Crystal	Case	Method	Remark	Work function at a coverage of 4.5 per nm² [eV]	Average Bader charge per adsorbate at a coverage of 4.5 nm⁻² [e]
adlayer of NiCp on Ni/Si-terminated NiSi(111)	1.54 nm² cell	rev-vdW-DF2	at best metastable in rev-vdW-DF2; a forced packing, past saturation; lies above a mixture of thinner and denser layers in rev-vdW-DF2	4.46	-0.36